First-principles data

| Formula | Case | Method | Remark | Result |
|---|---|---|---|---|
| gaseous NbO(OMe) | name: methoxooxoniobium | binary-encounter-Bethe (BEB) theory on Hartree-Fock orbitals with an ωB97M-V threshold | not checked against measurements; Hartree-Fock's electronic state may differ from DFT's | electron-impact total ionization cross section (TICS) at 50 eV 9.52 Å²; electron-impact total ionization cross section (TICS) at 70 eV 10.2 Å²; electron-impact total ionization cross section (TICS) at 100 eV 10.2 Å²; electron-impact total ionization cross section (TICS) at 200 eV 8.40 Å²; electron-impact total ionization cross section (TICS) at 500 eV 5.10 Å²; electron-impact total ionization cross section (TICS) at 1000 eV 3.13 Å² |
| wurtzite ZnO with Cd on 25% of the cation sites | stress-free, one quasi-random Zn36Cd12O48 cell | HSE | this method missed its lab check | theoretical electronic band gap (counting any defect levels) 2.0 eV |